PBEsol ΔSCF on r2SCAN+rVV10 geometries predicts that a C atom (in C5H5Mg; bonded to H, 2 C and Mg; one of 5 alike) of the adsorbed product of the step O-H* + MgCp2 → O-Mg(C5H5)* + CpH on α-cristobalite SiO2(101) with 4.9 single silanols per nm² (coverage 0.61 per nm²) (remark: not checked against measurements; the product may have lower forms) has a C 1s core-level shift with respect to C bound to H, 2 C and Mg in gas-phase magnesocene of -0.40 eV.
PBEsol ΔSCF on r2SCAN+rVV10 geometries gives a C atom (bonded to 2 H, C and S) of intact adsorbed EtSH on AlN(10-10) (clean surface) (surface coverage 1.08 nm⁻²) (remark: not checked against measurements; at best metastable, as a reacted form is lower) a core-level C 1s binding-energy shift (relative to C bonded to 2 H, C and S in gaseous EtSH) of -0.65 eV.
HSE06 ΔSCF on r2SCAN+rVV10 geometries predicts that a C atom (bonded to H, 2 C and Hf; one of 5 alike) of intact adsorbed HfCp(NMe2)3 on pristine (-111) facet of m-ZrO2 (surface coverage 0.75 nm⁻²) (remark: not checked against measurements) has a C 1s core-level shift with respect to C bound to H, 2 C and Hf in gas-phase CpHf(NMe2)3 of -0.47 eV.
r2SCAN ΔSCF on r2SCAN+rVV10 geometries predicts that a C atom (in CH3Zn; bonded to 3 H and Zn) of reacted ZnMe2 (split into CH3Zn (on Co) and CH3 (on Si)) on clean Si-Co-Si trilayer-terminated CoSi2(111) (surface coverage 0.91 nm⁻²) (remark: not checked against measurements; other products may be lower) has a core-level C 1s binding-energy shift (relative to C bonded to 3 H and Zn in gaseous ZnMe2, after adding the adsorbate-free surface's work function) of -1.39 eV, an initial-state part of the C 1s shift (relative to C bonded to 3 H and Zn in gaseous ZnMe2, after adding the adsorbate-free surface's work function) of 0.51 eV and a final-state (screening) part of the C 1s shift (relative to C bonded to 3 H and Zn in gaseous ZnMe2, after adding the adsorbate-free surface's work function) of -1.90 eV.